Calculated properties

vdW-DF-cx gives GaNi2Al in Fm-3m a cell volume per atom of 11.8 Å3/atom.
PBE predicts that CaLa2Cu2O6 in I4/mmm has a cell volume per atom of 13.1 Å3/atom.